First-principles data

Task: estimate the DFT (r2SCAN) result for Se on As's site in zinc-blende InAs [F-43m] (charge +1) (remark: the host's gap nearly or wholly closes in this functional).
Answer: stretching force constant between Se and In (the 4 nearest In) 2.6 eV/Å²